| Formula | System | Functional | Remark | Result |
|---|---|---|---|---|
| an O vacancy with added N near the interface of amorphous HfO2 on amorphous In3GaZn2O8 | 0.5 Å into the amorphous In3GaZn2O8 from interface 1 | r2SCAN meta-GGA | one site in one model; the glass itself may hold the carrier; includes a wider rearrangement of the stack; the same calculation in HSE06 missed its lab check | E(+4/+3) − EV, with EV of amorphous In3GaZn2O8 0.19 eV; E(+3/0) − EV, with EV of amorphous In3GaZn2O8 0.57 eV; E(0/-1) − EV, with EV of amorphous In3GaZn2O8 1.00 eV |
| oxygen vacancy (V_O) close to the interface between amorphous Al2O3 and amorphous In3GaZn2O8 | 4.2 Å deep in the a-In3GaZn2O8 layer measured from interface 2, bonded to 3 In | HISS | one site in one model; one charge is only metastable; the defect moves or rebonds away from this site; not converged with the cell's size; a lower structure may be missing; the same calculation in HSE06 missed its lab check | E(+2/+1) − EV, with EV of amorphous In3GaZn2O8 4.40 eV |